Computed values

We ran r2SCAN on ordered SrPd2In0.5Ga0.5 (C2/c) and found that its average distance from In to its 6 nearest neighbors is 2.722 Å and its average distance from Ga to its 6 nearest neighbors is 2.575 Å.
We ran r2SCAN on ordered AlAs0.125P0.375Sb0.5 (C2) and found that its formation energy is -0.45 eV/atom.
When a (0001) film of Co4 Fe1 (≈8-Å-thick layer, film plane {111} in the underlying cubic frame, outermost Co exchanged for Pt) is calculated with WC, the total magnetic moment per atom is 1.60 μB per atom.
When Hg replacing In (site 2 of 4) in As1 In7 Sb6 (I-4m2) (substitution level 1/14) is calculated with SOGGA11 (remark: doubtful: it includes the strain energy of another functional's geometry), the substitutional energy is 0.65 eV.